{"formula": "Ni0.5Mg1.5V2O7", "sg": "P21/c", "case": "random alloy", "xc": "r2SCAN+U", "mean magnitude of ms(Ni) inside atomic spheres [μ_B]": 1.69}